Task: estimate the r2SCAN+rVV10 result for Ba2PbUO6 (R-3).
Answer: magnetic moment 0.00 μB/atom

Task: estimate the r2SCAN meta-GGA result for SrGeSe2 (P21/c).
Answer: magnetic moment 0.00 μB/atom

Task: estimate the r2SCAN+rVV10 result for YIr2In7 (I4/mmm).
Answer: magnetic moment 0.00 μB/atom

Q: What does r2SCAN meta-GGA give for CeTi4N6 (Cmcm)?
A: The magnetic moment is 0.00 μB/atom.

Q: What does r2SCAN+rVV10 give for FeNb3Se10 (Pm)?
A: The magnetic moment is 0.00 μB/atom.

Q: What does r2SCAN meta-GGA give for NbNi4Rh (F-43m)?
A: The magnetic moment is 0.30 μB/atom.

Task: estimate the r2SCAN meta-GGA result for Ni7Pd5 (C2/m).
Answer: magnetic moment 0.62 μB/atom

Task: estimate the r2SCAN+rVV10 result for BiBO3 (P21/c).
Answer: magnetic moment 0.00 μB/atom

Task: estimate the HSEsol result for Mg8Cd23GeSe32 (P-42m).
Answer: magnetic moment 0.00 μB/atom

Task: estimate the r2SCAN+U result for CoV3O8 (Iba2) (remark: the magnetic order is undecided).
Answer: magnetic moment 0.00 μB/atom

Q: What does HSE06 hybrid DFT give for Ba2ErBiO6 (C2/m) (remark: 4f moments left out)?
A: The magnetic moment is 0.00 μB/atom.

Task: estimate the r2SCAN+rVV10 result for Li3MgAl2 (I41/amd).
Answer: magnetic moment 0.00 μB/atom

Q: What does r2SCAN meta-GGA give for Mn3Si (I4mm)?
A: The magnetic moment is 0.00 μB/atom.

Q: What does r2SCAN meta-GGA give for Nd63W (Fm-3m) (remark: 4f moments left out; the magnetic order is undecided)?
A: The magnetic moment is 0.00 μB/atom.

Q: What does r2SCANh give for HfCd8Sn3Ge4P16 (I-4)?
A: The magnetic moment is 0.00 μB/atom.

Q: What does r2SCANh give for Zn8Si8Sb3As12P (C2)?
A: The magnetic moment is 0.00 μB/atom.